First-principles data

GGA-PBE run on AlGaN4Sc2 (R3m, rhombohedral), neutral antisite scandium on the gallium sublattice, 32-atom supercell finished: average outward relaxation of the first-neighbor shell around the defect = 0.043 Å, largest displacement magnitude among host-lattice atoms = 0.060 Å
PBE+D3(BJ) run on Ge3SnSi2N8 (R-3m) finished: hole effective mass (harmonic mean over directions) = 0.678 m_0
DFT-LDA run on PbSnSTe (R3m), (11-20) surface, 6.6 Å film finished: valence band maximum below the vacuum level = 4.5 eV
PET-OMat-S (machine-learned potential) run on As2GaIn3P2 (010) (Cm, monoclinic), slab thickness = 6.2 Å finished: surface energy γ = 0.6 J/m2
HSE06 hybrid DFT run on GeO8Si2Sn (Cmm2, orthorhombic) finished: computed largest Eg near the Fermi energy = 4.480 eV, computed highest occupied to lowest unoccupied eigenvalue gap = 4.480 eV
GGA-PBEsol run on Cd4KP3 (R-3m, rhombohedral), neutral potassium-site vacancy, (0001) biaxial strain ε = -3%, 32-atom cell, relative to the pure elements finished: formation energy E_f = 1.9 eV
rev-vdW-DF2 run on N2NbTa (100) (Imm2, orthorhombic), slab thickness = 7.4 Å (remark: doubtful: it includes the strain energy of another functional's geometry) finished: surface energy γ = 3.4 J/m2
HSE06@PBE run on AlGaP2 (11-20) (P3m1, trigonal), slab thickness = 5.8 Å finished: electron affinity = 4.3 eV
r2SCAN meta-GGA run on Si (001) (Ia-3, cubic), 10.0-Å-thick slab passivated with hydrogen finished: electron affinity = 3.8 eV
GGA-PBE run on B3 AlAs (110), slab thickness = 8.1 Å finished: electron affinity = 4.2 eV; vs measured: AlAs (zincblende, F-43m): electron affinity = 3.5 eV (298 K)
HSE06 hybrid DFT run on FeAsS (P21/c), (010) surface, 5.6 Å film (remark: doubtful) finished: computed band gap Eg = 0.9 eV; vs measured: bulk FeAsS (P21/c): band gap = 0.78 eV
PBE+D3(BJ) run on WSeS (P-6m2), As substituting for S (site 1 of 2), 1 in 12 (remark: doubtful) finished: total magnetic moment per cell = 0.156 Bohr magnetons, maximum spin magnetic moment on a single atom = 0.021 Bohr magnetons
GGA-PBEsol run on Al2GaInO6 (Cm, monoclinic) finished: hole effective mass (harmonic mean over directions) = 2.992 m_0
SevenNet-l3i5 (machine-learned potential) run on stishovite (O2Si) (P4_2/mnm, tetragonal), (001)-oriented surface, slab thickness = 9.4 Å finished: surface energy γ = 2.5 J/m2; vs measured: O2Si (amorphous): mean surface energy = 0.259 J/m² (296 K, heat of solution)
GGA-PBE run on HfW (110) (Pm-3m, cubic), slab thickness = 11.6 Å (remark: doubtful: it includes the strain energy of another functional's geometry) finished: surface energy γ = 2.1 J/m2
RPBE run on Zn, (0001) slab, thickness: approx. 7 Å finished: computed band gap Eg = 0.0 eV